First-principles data

Formula	Space group	Case	Method	Work function Φ [eV]
NiCuAl	I4mm	(110) surface, 6.2 Å film	GGA-PBEsol	4.85